Simulation summary

Q: What does r2SCAN+SOC give for HfZrMo2Si2 [Pmn21] (remark: doubtful: it includes the strain energy of another functional's geometry)?
A: The ΔE_mix vs. Pnma HfMoSi and Pnma ZrMoSi is 1.184 meV/atom.

Task: estimate the WC result for the Mg3Y3Au2Cu (10-10) surface [P-62m] (6.5 Å thick).
Answer: workfunction 2.6 eV